1. MnV4W3 (#123): PBEsol (remark: without LO-TO splitting) top optical phonon 349 cm⁻¹